First-principles data

compound & space group & method & result \\
\hline
monoclinic RbNaLa₂Br₈ & P2/m & r²SCAN+rVV10 & hole effective mass mh* at 19° to the [101] axis 7.1 mₑ; hole effective mass mh* at 20° to the [10−1] axis 22 mₑ; hole mass along the b-axis 22 mₑ \\
triclinic C₁₆H₂₈Mg₃N₂O₂₄ & P-1 & r²SCAN+rVV10 & hole effective mass at 4 degrees from the crystallographic c direction 9.2 mₑ \\
Fr3CmSb2O6 & P-3m1 & DFT (r2SCAN) & hole effective mass in the ab plane 1.4 mₑ; hole effective mass along [001] 2.8 mₑ \\
monoclinic C₁₄H₁₀ClN₃S₂ & P2₁ & r²SCAN+rVV10 & hole effective mass along the a axis 4.0 mₑ; hole mass along the b-axis 22 mₑ \\
monoclinic C₁₆H₁₄N₄S₂ & Pc & r²SCAN+rVV10 & hole mass along the b-axis 2.1 mₑ; hole effective mass mh* at 7° from [100] 36 mₑ \\
orthorhombic FrAgThS₃ & Cmcm & r²SCAN+rVV10 & hole effective mass along the a axis 1.1 mₑ; hole effective mass along [001] 1.2 mₑ; hole mass along the b-axis 2.1 mₑ \\
orthorhombic CrThO₄(IO₃)₂ & P2₁2₁2₁ & DFT (r2SCAN) & hole effective mass along [001] 7.8 mₑ; hole mass along the b-axis 9.2 mₑ; hole effective mass along the a axis 9.6 mₑ \\
La3AuSnS7 & P63 & DFT (r2SCAN) & hole effective mass in the ab plane 0.96 mₑ; hole effective mass along [001] 3.8 mₑ \\
NaAcMo2O8 & I-4 & DFT (r2SCAN) & hole effective mass in the ab plane 2.8 mₑ; hole effective mass along [001] 16 mₑ \\
triclinic cupric tungstate & P-1 & DFT (r2SCAN) & hole effective mass at 14 degrees from the crystallographic c direction 3.7 mₑ; effective hole mass along a direction tilted 25° from the normal to the b–c plane 7.9 mₑ; hole effective mass at 23° from the normal to the ac plane 21 mₑ \\
CdZn4S5 & P3m1 & DFT (r2SCAN) & hole effective mass in the ab plane 0.93 mₑ \\
hexagonal KSi₂O₃N & P6₃22 & DFT (r2SCAN) & hole effective mass in the ab plane 10 mₑ; hole effective mass along [001] 1.0 mₑ \\
rhombohedral K₃Ac₃US₈ & R-3m & r²SCAN+rVV10 & hole effective mass in the ab plane 20 mₑ \\
orthorhombic Bi₃InTe₆ & Cmc2₁ & r²SCAN+rVV10 & hole effective mass along the a axis 0.23 mₑ; hole effective mass along [001] 1.3 mₑ; hole mass along the b-axis 1.8 mₑ \\
GaTa(PO4)2(SO4) & Cc & DFT (r2SCAN) & hole effective mass along [001] 3.5 mₑ; hole mass along the b-axis 3.9 mₑ \\
triclinic HgC₃NH₄Cl₂ & P-1 & r²SCAN+rVV10 & hole effective mass mh* at 5° to the [01−1] axis 0.66 mₑ; effective hole mass along a direction tilted 25° from the normal to the b–c plane 3.7 mₑ; hole effective mass mh* at 13° to the [111] axis 9.1 mₑ \\